Simulation summary

Crystal & Theory & Remark & n-type SBH [eV] & p-type SBH [eV] \\
\hline
rhombohedral RbDyO2(0001) contacted by hexagonal Nb4AlC3(0001) & r2SCAN+rVV10 with HSE06 band edges & this method failed a lab check: a barrier's change between two metals on one substrate; 4f levels left out & 4.31 & 0.72 \\
SrGe on H-terminated diamond(110) & r2SCAN with HSE06 band edges & this method failed its lab check & 3.30 & 2.00 \\